Simulation summary

zirconium tantalum nitride (Zr4TaN4) in I4/m, #87 was studied in r²SCAN+rVV10, where its cell volume per atom equals 12.9 Å³/atom.

Within r2SCAN meta-GGA, tetragonal magnesium orthotitanate is found to have a cell volume per atom of 10.7 Å³/atom.

barium vanadium sulfide (Ba2VS4) in P21/m, #11 was studied in r²SCAN+rVV10 (remark: the magnetic order is undecided), where its magnetization M equals 0.14 μB/atom.

orthorhombic silver indium sulfide was studied in r2SCAN meta-GGA, where its a-axis lattice thermal conductivity at room temperature (r2SCAN, phonon BTE) equals 0.84 W/(m K), its b-axis lattice thermal conductivity at room temperature from the Boltzmann transport equation with r2SCAN equals 0.91 W/(m K), its c-axis lattice thermal conductivity at room temperature from the Boltzmann transport equation with r2SCAN equals 1.02 W/(m K), its Λ at κ_cum/κ_L = 0.5 (r2SCAN phonon BTE, 300 K) equals 31.4 nm, its average lattice thermal conductivity κ_L at room temperature without isotope scattering (Boltzmann transport equation, r2SCAN) equals 0.93 W/(m K) and its fractional four-phonon contribution to the inverse lifetime of heat-carrying phonons at room temperature from Boltzmann transport theory at the r2SCAN level equals 31.0 %.